Within ωB97X-D3(BJ), gaseous GeH(OH)3⁺ (doublet, cation of: trihydroxygermane) is found to have a maximum O-Ge-O angle of 109 °.